DFT results

At the ωB97M-V//r2SCAN+rVV10 level, the reaction Hf(acnac)* + F* + Hacnac(g) → Hf(acnac)2* + HF(g) (acnac = 4-iminopent-2-en-2-olate) at a top Hf atom (originally bonded to 6 F; already out on the surface, 6.3 Å from its lattice site) on m-HfO<sub>2</sub>(-111) fluorinated to 18.3 F per nm² (rebuilt surface geometry, in-plane cell area 1.31 nm²) (remark: not checked against measurements; the surface has many rebuilt forms, and lower ones may exist; the surface is metastable, as it has a lower form) shows a ΔE<sub>uptake</sub> of the ligand of -0.87 eV. According to rev-vdW-DF2//r2SCAN+rVV10, the reaction Al(OiPr)2* + iPrOH(g) → Al(OiPr)3* + H* (on O) at a top Al atom (originally bonded to 3 O) on pristine α-Al<sub>2</sub>O<sub>3</sub>(0001) (surface unit cell of 1.37 nm²) (remark: not checked against measurements) has a ΔE<sub>uptake</sub> of the ligand of -3.20 eV. At the r2SCAN+rVV10 level, the reaction Sc* + pyridine(g) → Sc(py)* (py = pyridine) at a top Sc atom (originally bonded to 6 F) on ScF<sub>3</sub>(100) surface at a six-coordinate site (surface unit cell of 1.62 nm²) (remark: not checked against measurements; a state may be metastable) shows a ΔE<sub>uptake</sub> of the ligand of -1.46 eV.